Q: What does r²SCAN+rVV10 give for a free-standing cubic (P-43m) HfO2(111) slab with 3 cation layers (symmetry-restricted, without adsorbates) (remark: not checked against measurements; keeps its phase only while its symmetry is held)?
A: The average bond length d_avg of O coordinated to 3 metal atoms at the surface with lower E_vac is 2.21 Å, the Bader charge averaged over O sites bound to 3 cations on the face of lower vacuum level is -1.35 e, the average bond length d_avg of O coordinated to 4 metal atoms at the surface with lower E_vac is 2.18 Å and the Bader charge averaged over O sites bound to 4 cations on the face of lower vacuum level is -1.34 e.

Q: What does r²SCAN+rVV10 give for an unsupported 8-cation-layer (011) slab cleaved from ferroelectric o-ZrO2 (Pca21) (P ∥ c, 4 H2O(ads) per face and 1 H⁺ transferred (+ face → − face) per 38 Å² cell) (remark: not checked against measurements)?
A: The mean bond length of oxygen with 3 cation neighbours on the negatively polarised face is 2.11 Å, the average Bader charge of O bonded to 3 cations at the negative polar face is -1.31 e, the average length of the bond from OH to its 1 coordinating metal ion at the negative polar termination is 2.13 Å, the mean net charge from Bader analysis of OH with 1 cation neighbour on the polarisation's negative face is -0.68 e, the ⟨d(M–OH)⟩ for μ_2-OH on the P− face is 2.22 Å and the avg. Bader partial charge of OH (bound to 2 cations, negative polar surface) is -0.71 e.

Task: estimate the r²SCAN+rVV10 result for a free-standing TiO2(100) thin film (rutile, P42/mnm, 6 cation layers) (2×2 cell, with 3 × (O replaced by 2 F) on each face per 54 Å² cell) (remark: not checked against measurements).
Answer: average metal–oxygen bond distance for surface O bonded to 3 cations 2.02 Å and average Bader charge of 3-fold coordinated surface O -1.23 e

Q: What does r²SCAN+rVV10 give for an unsupported 12-cation-layer (011) slab cleaved from ferroelectric o-Hf0.5Zr0.5O2 (Pca21) (polar along c, Hf and Zr ordered in alternate layers, positive face with 3 adsorbed H2O minus 1 H⁺, negative face with 3 adsorbed H2O plus 1 H⁺, all per 37 Å²) (remark: not checked against measurements)?
A: The average bond length d_avg of O coordinated to 3 metal atoms at the surface with positive polarization charge is 2.11 Å, the average q_Bader of O bound to 3 cations (P+ face) is -1.31 e, the mean M–(μ_1-OH) distance on the P+ side is 2.07 Å, the mean q_Bader of OH bound to 1 cation (P+ surface) is -0.69 e, the mean metal–OH distance for OH bonded to 2 metal atoms at the positive polar face is 2.18 Å and the mean net charge from Bader analysis of OH with 2 cation neighbours on the polarisation's positive face is -0.70 e.

Task: estimate the r²SCAN+rVV10 result for a free-standing wurtzite (P6_3mc) ZnO(0001) slab with 4 cation layers (2×2 cell (36 Å²), adsorbed ion pairs at 2 per cell, F⁻ on the positive face, H⁺ on the negative face) (remark: not checked against measurements).
Answer: mean bond length of oxygen with 3 cation neighbours on the negatively polarised face 1.89 Å, average Bader charge of O bonded to 3 cations at the negative polar face -1.25 e, ⟨d(M–OH)⟩ for μ_3-OH on the P− face 2.05 Å and avg. Bader partial charge of OH (bound to 3 cations, negative polar surface) -0.65 e

Q: What does r²SCAN+rVV10 give for an isolated slab of 3 cation layers cleaved from bulk α-Ga2O3 (corundum, R-3c) along the (01-12) plane (clean slab, indexed to a 5.0 × 5.0 × 13.4 Å bulk cell) (remark: not checked against measurements)?
A: The average bond length d_avg of O coordinated to 3 metal atoms at the surface with lower E_vac is 1.93 Å, the Bader charge averaged over O sites bound to 3 cations on the face of lower vacuum level is -1.26 e, the average bond length d_avg of O coordinated to 4 metal atoms at the surface with lower E_vac is 2.02 Å and the Bader charge averaged over O sites bound to 4 cations on the face of lower vacuum level is -1.30 e.